Calculated properties

Task: estimate the DFT-PBEsol result for alpha-calcium fluoride (relaxed from the fluorite structure).
Answer: formation energy per atom -3.97 eV/atom
When it is measured, the formation enthalpy is -290.3 kcal/mol.

Q: What does r2SCAN+D3(BJ) give for RhSc5 [No. 12]?
A: The atomic volume is 21.6 Å³/atom.